DFT results

crystal & space group & system & theory & remark & result \\
\hline
wurtzite GaN with 2.08% of the anions replaced by As & - & free of stress, Ga$_{48}$N$_{47}$As per cell, easiest unconstrained route found for 180° polarization switching in 48 formula units & r2SCAN+rVV10 & not checked against measurements & polarization reversal barrier 115.9 meV per formula unit \\
MgO(100) (bare) & - & band of the rock of CH3 bonded to Mg and Si (mixed with the rock of CH3 bonded to Si; the higher in wavenumber of 2 such; one mode per cell) at the reacting site after the step SiMe3(NMe2) → SiMe3* + NMe2*, A$_{cell}$ = 1.4 nm² & rev-vdW-DF2 & not checked against measurements; the product may have lower forms & integrated IR absorption intensity per cell, polarised along the surface normal 0.0 km/mol \\
acac ligand loss from Al(acac)Cl* to form AlCl* + acac* on the Al/Ru-terminated (110) surface of RuAl & - & acac: acetylacetonate & harmonic transition-state theory on rev-vdW-DF2 & this method missed its lab check on barriers; DFT didn't follow the whole path & log₁₀ of the forward rate constant k$_{f}$ (s⁻¹) at 200 °C 6.2; log₁₀ of the forward rate constant k$_{f}$ (s⁻¹) at 300 °C 7.6; log₁₀ of the forward rate constant k$_{f}$ (s⁻¹) at 400 °C 8.5; log10 of the reverse rate coefficient in s⁻¹ per surface site at 300 °C, for unit coverages of the reacting species 12.5 \\
Hf$_{0.5}$Zr$_{0.5}$O$_{2}$, antipolar o-phase (Pbca), La on 6.25% of cation sites, 1.56% of O sites vacant for charge compensation and another 1.56% of O sites vacant without compensation & - & fully relaxed, single Hf$_{15}$Zr$_{15}$La$_{2}$O$_{62}$ SQS & r2SCAN+rVV10 & - & effective CN of La 6.1; average bond length l$_{av}$ of La 2.413 Å; effective CN of Hf 6.7; average bond length l$_{av}$ of Hf 2.134 Å; effective CN of Zr 6.6; average bond length l$_{av}$ of Zr 2.146 Å \\
TaS3 & C2/m & r2SCAN structure, axes b < c < a & LAK + Boltzmann transport with a constant mean free path & not checked against measurements; without dispersion, so weakly bound layers or chains may lie too far apart & orbital contribution to the transverse MR ratio (3-axis avg., B·λ = 100 T·nm) 2.2 %; orbital contribution to the transverse MR ratio (3-axis avg., B·λ = 1000 T·nm) 110 %; orbital LMR at B × MFP = 100 T nm (mean of three axes) 2.0 %; orbital LMR at B × MFP = 1000 T nm (mean of three axes) 59 % \\
Cd on W's site in free-standing monolayer 2H-WS2 & - & - & HSE06 hybrid DFT & such sites, shapes and spins missed their lab check & N_↑ − N_↓ (q = +1) 1 μ_B; nearest-neighbor distance of the Cd atom (to S) in the +1 charge state 2.60 Å; Bader charge on Cd (q = +1) 0.89 e; nearest-neighbor distance of the Cd atom (to S) in the 0 charge state 2.61 Å; Bader charge on Cd (q = 0) 0.91 e; nearest-neighbor distance of the Cd atom (to S) in the -1 charge state 2.60 Å \\
RhF$_{6}$* dissociation to RhF$_{5}$* + F* on CO/Rh(111) with 7.9 CO species/nm² & - & lateral cell area: 1.01 nm² & harmonic transition-state theory on optB88-vdW//rev-vdW-DF2 & the same calculation in rev-vdW-DF2 missed its lab check on clean surfaces' barriers; may be too fast, as any rise to the separated fragments isn't counted & log₁₀ of the forward rate constant k$_{f}$ (s⁻¹) at 200 °C 5.6; log₁₀ of the forward rate constant k$_{f}$ (s⁻¹) at 300 °C 6.9; log₁₀ of the forward rate constant k$_{f}$ (s⁻¹) at 400 °C 7.9 \\
ZnInGaO4 & R3m & B on In's site, ordered model, neutral, B relaxed off the site, like an interstitial beside a vacancy, 1e20 defects/cm³ & PBEsol (partly with r2SCAN force constants) + T-matrix and Boltzmann transport & the same calculation in r2SCAN missed its lab check; the real, disordered material conducts heat much less well & average defect scattering rate of 1.5 THz phonons from the force-constant difference alone 15 ns⁻¹ \\
amorphous phase of In-Ga-Zn-O with 1:2:1 cation stoichiometry & - & O atom (bonded to 1 In, 1 Ga and 3 Zn; 3.64 Å from the defect) at interstitial H (charge -1; as a hydroxyl; nearest metals Zn at 2.3 Å, Zn at 2.4 Å, Zn at 2.6 Å, Ga at 2.8 Å and Ga at 3.5 Å) & LAK on r2SCAN geometries & such values missed their lab check; a learned potential made the glass; metals trap two of the electrons, and in HSE06 such forms are almost never as stable as charge +1; includes a lasting rearrangement of the glass & ¹⁷O quadrupole coupling constant (C_Q) -1.35 MHz \\
cubic gallium phosphide & - & vanadium at the Ga position, total spin moment of 2 μB in the 0 charge state and 3 μB in the -1 charge state & HISS & such values missed their lab check & lattice relaxation energy in charge state 0, starting from the relaxed structure of charge state -1 0.22 eV; Huang–Rhys factor for lattice relaxation after the charge-state change -1 → 0, evaluated in charge state 0 9.5; effective mode energy in charge state 0, one-dimensional 0/-1 configuration coordinate 21 meV; lattice relaxation energy in charge state -1, starting from the relaxed structure of charge state 0 0.21 eV; Huang–Rhys factor for lattice relaxation after the charge-state change 0 → -1, evaluated in charge state -1 9.3; effective mode energy in charge state -1, one-dimensional 0/-1 configuration coordinate 21 meV \\
clean (111) surface of platinum & - & surface Pt atom (bonded to 9 Pt, and to Xe of the adsorbate; level with the adsorbate-free surface's top heavy atom) beside reacted XeF2 (split into Xe (on Pt) and 2 × F (on Pt)), areal coverage of 0.94 per square nanometer & r2SCAN on r2SCAN+rVV10 geometries & other products may be lower & net Bader charge of the platinum atom in the ground state -0.01 e; Bader charge of Pt with the core hole (hole charge included) 0.04 e \\
bare (110) face of InP & - & surface In atom (bonded to 3 P, and to N of the adsorbate; 0.4 Å below the adsorbate-free surface's top heavy atom) beside the adsorbed product of the step Ti(NMe2)4 → Ti(NMe2)3* + NMe2*, areal coverage of 0.68 per square nanometer & r2SCAN+rVV10 & the product may have lower forms & min. In-P bond distance 2.53 Å; length of the longest indium–phosphorus bond 2.57 Å; surface–adsorbate In–N bond length 2.42 Å \\
amorphous phase of In-Ga-Zn-O with 10:1:1 cation stoichiometry & - & O atom (bonded to 2 In and 1 Ga; 2.98 Å from the defect) at an O vacancy (charge 0; the missing O was bonded to 3 In and 1 Ga; nearest metals Ga at 1.7 Å, In at 1.9 Å, In at 2.4 Å, In at 2.9 Å and In at 3.5 Å) & r2SCAN meta-GGA & such values missed their lab check; a learned potential made the glass; the sign means little, as η is near 1 & ¹⁷O quadrupole coupling constant (C_Q) -2.97 MHz; quadrupole asymmetry parameter η 0.93 \\
Si$_{2}$Cl$_{6}$ on Si-terminated C54 TiSi$_{2}$(111) with 13.2 preadsorbed F atoms per nm² & - & lateral cell area: 1.36 nm² & RPBE//rev-vdW-DF2 & the same calculation in rev-vdW-DF2 missed its lab check on clean surfaces; the surface itself rearranges; the layer rearranges into a lower form than its reference; the layer has a lower arrangement that the search missed; the search may have missed a lower arrangement of the layer; may include a further rebuilding of the surface; the layer is metastable & surface binding energy of the adsorbate, E$_{b}$ (negative if bound) 0.31 eV; E$_{ads}$ − E$_{ads}$(clean surface), positive if weaker -0.07 eV \\
beta-Ga2O3 & C2/m & Ca on Ga's site next to Mg on Ga's site, in its lowest form at each charge & r2SCAN meta-GGA & not checked against measurements & V$_{rel}$ (q = 0) 16.2 Å^3; formation energy sensitivity to equibiaxial tensile strain in the (001) plane for the defect with charge 0, ∂E$_{form}$/∂ε -401 meV/%; formation energy change per unit tensile strain under [100] uniaxial stress, defect charge 0 -140 meV/% \\
amorphous SiO2 with 4.1 OH per nm² & - & band of the rock of CH3 bonded to C (mixed with the C-C stretch of CH3 bonded to C; one mode per cell) at the reacting site before the step (O)2Hf(NEtMe)2* + H2O → (O)2Hf(NEtMe)(OH)* + HNEtMe (earlier: Hf(NEtMe)4 binds at O-H and loses NEtMe as HNEtMe, then the grafted group loses NEtMe as HNEtMe to another O-H), 1.5 nm² cell & GGA-PBEsol & such values missed their lab check in r2SCAN+rVV10; one small patch, and a learned potential made the glass & ν̃_harm 1049 cm⁻¹ \\